crystal & symmetry & theory & V/N [Å³/atom] \\
\hline
Mg$_2$V$_3$O$_6$ & C2/m & r²SCAN+rVV10 & 9.8 \\